{"compound": "monoclinic zirconia", "space_group": "P2_1/c", "system": "arsenic dopant on a zirconium site, charge -2, spin 1/2, about C1 symmetry, nucleus: O with 3 Zr at 2.05 to 2.16 Å, 2.42 Å from the atom with the most spin", "method": "DD-PBE0 on HSE06 geometries", "remark": "this charge is never the stable one; the sign means little, as η is near 1", "quadrupolar coupling constant χ of oxygen-17 [MHz]": 0.68}
{"compound": "silicon-I", "system": "single vacancy adjacent to a tellurium substitutional, spin-1/2 center with charge +1, near-Cs symmetry", "method": "r²SCAN on HSE06 geometries", "combined contribution of all silicon atoms to the net spin magnetisation [electrons]": 0.99, "combined contribution of all tellurium atoms to the net spin magnetisation [electrons]": 0.01}
{"compound": "tetragonal (P42/nmc) Hf0.5Zr0.5O2:Y with Y at a cation-site fraction of 6.25% and compensating V_O at an O-site fraction of 1.56%", "system": "epitaxially strained to the (111) plane of the polar phase at -2% biaxial strain, in its own lowest-energy orientation, single Hf15Zr15Y2O63 SQS", "method": "DFT-LDA", "remark": "not checked against measurements; the tetragonal cell is distorted, and is tetragonal only on average", "computed Eg (counting any defect levels) [eV]": 4.12}
{"compound": "silanol-terminated SiO2(101) in the α-cristobalite structure, αOH = 4.9 OH/nm² (single silanols only)", "system": "reaction O-H* + SiH3(NiPr2) → O-SiH3* + HNiPr2 (first ligand exchange), lateral cell area of 1.63 nm²", "method": "rev-vdW-DF2//r²SCAN+rVV10", "remark": "r2SCAN+rVV10 missed its lab check on barriers", "barrier height referenced to the adsorbed state [eV]": 0.32, "ΔETS with reactants at infinite separation as reference [eV]": -0.43, "Eb,rev referenced to the adsorbed products [eV]": 0.60, "ΔE‡_overall, largest rise from any state to a subsequent one, desorption step included [eV]": 0.34}
{"compound": "Ruddlesden-Popper Sr3Ti2O7 with 2 La for Sr and 2 Al for Ti in 2 formula units", "system": "lowest arrangement found, stress-free, space group Cmcm, the ideal Ruddlesden-Popper cell's axes a ≤ b", "method": "r²SCAN+rVV10", "remark": "this method missed its lab check", "frequency of the a-polarised soft phonon [cm-1]": 165, "ω_soft (E ∥ b) [cm-1]": 165, "soft-mode frequency along the c axis [cm-1]": 207, "relative weight of the soft mode in the phonon part of the permittivity (E ∥ a)": 0.28, "relative contribution of the soft mode to the lattice dielectric constant along b": 0.28, "fractional soft-mode contribution to ε_ion along c": 0.47}
{"compound": "S_Ni at the Σ11 (113)[1-10] symmetric tilt grain boundary in CaF2-type NiSi2", "system": "1 solute atom per 0.72 nm²", "method": "DFT (r2SCAN)", "remark": "not checked against measurements; the solute relaxes over 1 Å off that site", "E_seg,min (from a substitutional site in bulk NiSi2, negative if bound) [eV]": -1.98}
{"compound": "wurtzite zinc oxide", "system": "titanium dopant on a zinc site, 1E20 defects/cc, defect charge +2, free-carrier scattering off", "method": "PBEsol (partly with r²SCAN force constants) + T-matrix and Boltzmann transport", "remark": "the same calculation in r2SCAN missed its lab check on dopants that give free carriers", "mean phonon-defect scattering rate τ⁻¹ at 1.5 THz from the mass perturbation VM alone [ns⁻¹]": 0.070, "mean phonon-defect scattering rate τ⁻¹ at 2 THz from the mass perturbation VM alone [ns⁻¹]": 0.24, "mean phonon-defect scattering rate τ⁻¹ at 3 THz from the mass perturbation VM alone [ns⁻¹]": 3.1, "mean phonon-defect scattering rate τ⁻¹ at 4 THz from the mass perturbation VM alone [ns⁻¹]": 6.8}
{"compound": "gaseous Si(NEt2)4", "method": "PBE0-D3(BJ)", "Si-N internuclear separation (center-ligand) [angstrom]": 1.724, "q(Si) of the central atom, IAO [e]": 1.47, "QTAIM charge on the central Si [e]": 3.15}
{"compound": "monoclinic HfO2(-111) hydroxylated to 2.3 bridged and 2.3 terminal OH groups/nm²", "system": "Hf atom (in Cl2HHfO; bonded to O and 2 Cl, and to 3 O of the surface) of the adsorbed product of the step O-HfCl3* + H2O → O-HfCl2(OH)* + HCl (earlier: HfCl4 binds at O-H and loses Cl as HCl), coverage = 0.76/nm2", "method": "r²SCAN+rVV10", "remark": "the product may have lower forms", "bonded Hf–O distance [angstrom]": 2.08, "shortest Hf-Cl bond distance [angstrom]": 2.35, "Hf-Cl bond length (max) [angstrom]": 2.60, "shortest adsorbate–surface Hf–O distance [angstrom]": 1.98, "maximum Hf–O bond distance to the substrate [angstrom]": 2.26, "height along the surface normal, measured from the adsorbate-free slab's topmost heavy atom [angstrom]": 0.6}
{"compound": "bare amorphous InGaZnO4", "system": "surface Zn atom (bonded to 3 O, and to C and Zn of the adsorbate; 1.5 Å below the adsorbate-free surface's top heavy atom) beside intact adsorbed ZnMe2, coverage 0.86 per nm²", "method": "r²SCAN+rVV10", "remark": "one small patch, and a learned potential made the glass; at best metastable, as a reacted form is lower", "shortest Zn-O bond distance [angstrom]": 1.91, "Zn-O bond length (max) [angstrom]": 2.09, "Zn–C bond length to the adsorbate [angstrom]": 2.13, "Zn–Zn bond length to the adsorbate [angstrom]": 2.66}
{"compound": "amorphous In-Ga-Zn oxide (In:Ga:Zn = 3:1:2)", "system": "Ga atom (bonded to 4 O; 2.78 Å from the defect) at an O vacancy holding two H (charge 0; as two H on metals; the missing O was bonded to 1 In, 1 Ga and 2 Zn; nearest metals Zn at 1.9 Å, Ga at 1.9 Å, Zn at 2.2 Å, In at 2.8 Å and Ga at 3.4 Å)", "method": "LAK on r²SCAN geometries", "remark": "such values missed their lab check; a learned potential made the glass", "C_Q(⁷¹Ga) [MHz]": 21.0}
{"compound": "Hf0.5Zr0.5O2 (polar orthorhombic Pca2₁) doped with Ca on 3.12% of the cation sublattice and charge-balanced by vacancies on 1.56% of O sites", "system": "single-domain (001) epitaxial film at -1% in-plane biaxial strain, single Zr16Hf15CaO63 SQS, 1 ∥ long axis, 3 ∥ polarization defined relative to the fluorite phase", "method": "r²SCAN+rVV10", "remark": "not checked against measurements", "d33,f along the film normal [pm/V]": -2.75}
{"compound": "aqueous conversion of [Al(C10H12N2O8)]⁻ (distorted octahedral, singlet, ligand bound by 2 amine N and 4 carboxyl O) to [Al(C10H12N2O8)(H2O)]⁻ (octahedral, singlet, ligand bound by 2 amine N and 3 carboxyl O)", "system": "balanced by liquid water; ligand, in any protonation state: ethylenediaminetetraacetate", "method": "LC-ωPBE-D3(BJ)/SMD//B3LYP-D4 with no outer waters", "remark": "not checked against measurements", "standard Gibbs energy change (ΔG°, 25 °C) [kJ/mol]": 26.6}
{"compound": "amorphous ternary oxide containing gallium and zinc in a mole ratio of 2 to 1", "system": "Ga atom (bonded to 4 O at 1.82 to 1.85 Å), defect-free, melt-quenched sample 2", "method": "LAK on r²SCAN geometries", "remark": "such values missed their lab check; a learned potential made the glass", "C_Q(⁷¹Ga) [MHz]": 17.4}
{"compound": "SiCl2I(ads) on TiSi2(021) (C49 structure, Si termination, a < c < b)", "method": "rev-vdW-DF2", "remark": "this method missed its lab check; the surface itself rearranges; a bond is so stretched that an adsorbate may be little more than its pieces; some starts fell apart, so it may be short-lived", "energy of formation from HCl(g), SiH4(g), HI(g) and H2(g) [eV]": -3.29}
{"compound": "β-Si3N4(10-10) slab, initially unpassivated, carrying adsorbed chlorine at an areal density of 1.5 atoms/nm²", "system": "A = 1.32 nm² per surface cell", "method": "r²SCAN+rVV10", "remark": "a rebuilt layer, which a real surface needn't reach", "E_VBM − E_vac for the upper half of the slab [eV]": -6.19, "conduction band edge of the slab's upper half on the absolute (vacuum) scale [eV]": -5.12}